compound  space group  system  method  remark  result
S2 Ta1 Te2 W1  No. 8  +2% strain applied along the [010] axis  optB88-vdW  -  D(E) averaged from about 0.2 eV below to about 0.2 eV above E_F 0.611 states/eV per atom
Se4 Sn1 V1  No. 164  biaxially strained by +0.75% in the (0001) plane  DFT (LDA)  -  D(E) averaged from about 0.2 eV below to about 0.2 eV above E_F 0.499 states/eV per atom; spin polarisation in the vicinity of the Fermi level 72.77 %; highest spin moment of any atom 1.429 μB
ErTaO4  I-4m2  -  DFT-PBE  doubtful  D(E) averaged from about 0.2 eV below to about 0.2 eV above E_F 0.915 states/eV per atom
ordered Hf0.25Ti0.75Si  No. 47  biaxially strained by +0.5% in the (010) plane  DFT-PBEsol  -  D(E) averaged from about 0.2 eV below to about 0.2 eV above E_F 0.544 states/eV per atom; average in-plane normal stress (+ tensile, − compressive) 1.099 GPa
GeNiSi  F-43m  -2% biaxial strain in the (001) plane  DFT-PBE  -  D(E) averaged from about 0.2 eV below to about 0.2 eV above E_F 0.339 states/eV per atom; mean Fermi speed 7.383 10⁵ m/s; strain-induced change in total energy 4.948 meV per atom; average in-plane normal stress (+ tensile, − compressive) -2.885 GPa
C4 Cr3 V3  No. 164  5 GPa  DFT-PBE  -  D(E) averaged from about 0.2 eV below to about 0.2 eV above E_F 0.734 states/eV per atom
Ge1 In1 La1  No. 187  -  DFT-PBEsol  -  D(E) averaged from about 0.2 eV below to about 0.2 eV above E_F 0.230 states/eV per atom; mean Fermi speed 5.392 10⁵ m/s
Ag1 Al1 Cu1 Pt1  No. 47  +1.6% strain along the [010] axis, no transverse cell relaxation  DFT-r2SCAN  -  D(E) averaged from about 0.2 eV below to about 0.2 eV above E_F 0.340 states/eV per atom; mean Fermi speed 7.824 10⁵ m/s; strain-induced change in total energy 2.406 meV per atom; uniaxial stress (+ tensile, − compressive) 3.640 GPa
Ti3C2 MXene  P63/mmc  -  vdW-DF-C09  -  D(E) averaged from about 0.2 eV below to about 0.2 eV above E_F 0.357 states/eV per atom
Cd1 Li3  No. 225  -  vdW-DF2  -  D(E) averaged from about 0.2 eV below to about 0.2 eV above E_F 0.461 states/eV per atom; mean Fermi speed 7.644 10⁵ m/s; Voigt–Reuss–Hill shear modulus 7.58 GPa; modulus of elasticity (Hill average) 20.70 GPa; elastic stiffness c11 26.40 GPa; elastic stiffness c12 25.37 GPa
As1 Ba1 P1 Pd2  No. 123  biaxially strained by +1% in the (001) plane  TPSS  doubtful  D(E) averaged from about 0.2 eV below to about 0.2 eV above E_F 0.372 states/eV per atom
SrBeTiPb2  P4/nmm  -  r2SCAN+rVV10  -  D(E) averaged from about 0.2 eV below to about 0.2 eV above E_F 0.311 states/eV per atom; spin polarisation in the vicinity of the Fermi level 23.78 %; highest spin moment of any atom 1.381 μB